First-principles data

Formula, Space group, Functional, Result
PtZn6Ga12, #148, DFT (r2SCAN), color coordinate L* 90; CIE 1976 a* coordinate 0.00; yellowness (b*) 0.00; C* (CIELAB color) 0.00
Y2Pd7Al12, P-6, DFT (r2SCAN), σ_abs/V for a small spherical nanoparticle in water at λ = 400–700 nm 16 μm²/μm³; σ_abs/V for a small spherical nanoparticle in water at λ = 700–1350 nm 5.2 μm²/μm³
CaLaPd2In4, #38, DFT (r2SCAN), bulk modulus B_0 72 GPa
Hf3CoBi, P21/m, DFT (r2SCAN), DOS at E_F 0.66 per eV per atom